First-principles data

In the lab, undoped MgSe (zinc blende, F-43m) shows a band gap of 4.05 eV (300 K). According to r2SCANh, Au substituting for Mg in zinc-blende MgSe [F-43m] (1 in 27) has a calculated largest spacing between adjacent energy levels near the Fermi level of 2.391 eV, a calculated energy separation between the highest filled and lowest empty states of 0.523 eV, a total spin moment per cell of 1 μB and a largest local spin magnetic moment μ$_{spin}$ of 0.277 μB.

At the GGA-PBE level, an Al$_\text{Zn}$ center in CuZn [#166] (site fraction 1/16) (remark: doubtful: it includes the strain energy of another functional's geometry) shows a substitution energy of -0.20 eV.

At the r²SCAN level, a Cu$_\text{Ni}$ center in rammelsbergite (nickel diarsenide) [#58] (site fraction 1/8) shows a cell length b of 5.790 Å, a mean distance between the dopant and its 6 nearest neighbours of 2.441 Å and a volume change per atom of 1.247 %.

When SiO2 (phase not stated) is measured, the mean surface energy is 0.307 J/m² (silica). At the GGA-PBE level, a (100)-oriented surface of α-cristobalite silicon(IV) oxide [#92] (5.1 Å thick) shows an E$_{surf}$ of 0.62 J/m2.

According to r²SCAN, a V$_\text{Mo}^{0}$ center (site 1 of 2) in TiMoN$_{2}$ [#156] (32-site supercell, all Δμ = 0 relative to the elemental phases) (remark: doubtful: it includes the strain energy of another functional's geometry) has a formation energy E$_{f}$ of 1.65 eV.

According to vdW-DF, a nanosheet of ordered W$_{0.5}$Mo$_{0.5}$Te$_{2}$ [#51] (2 monolayers) has an ionization potential of 4.81 eV.

At the r²SCAN level, a V$_\text{Al}^{0}$ center (site 3 of 3) in MgAl$_{2}$ [#65] (36-atom supercell, Mg-rich conditions) shows a formation energy E$_{f}$ of 0.86 eV.

According to GGA-PBEsol, ordered Sn$_{0.75}$Si$_{0.25}$ [#115] has a ρ of 5.192 g/cm3, an avg. NN distance r$_{NN}$ of 2.676 Å, a mean interatomic distance between silicon and its 4 nearest neighbouring atoms of 2.638 Å and a mean interatomic distance between tin and its 4 nearest neighbouring atoms of 2.740 Å.